r2SCAN+rVV10 run on Al₃GaZn₁₂Sb₈Te₁₀ (space group P1), (01-1) slab (remark: may be polar) finished: surface energy = 0.53 J/m2